Zr3S4Te2 (P3m1), neutral vacant sulfur site (Va_S) (site 2 of 4), 36-atom cell, from the pure elements by rVV10 => ΔE_f 4.09 eV
LaCo2SiP (I4mm), neutral oxygen interstitial (O_i), 25-atom cell, from the pure elements by DFT (r2SCAN) => ΔE_f -1.67 eV